First-principles data

At the HSE06 level, triclinic Ba4ZrN4 (space group P-1, No. 2) shows a total magnetic moment per atom of 0.00 μ_B/atom.
At the r2SCAN+rVV10 level, orthorhombic La4HgTe3 (space group Cmmm, No. 65) shows a total magnetic moment per atom of 0.00 μ_B/atom.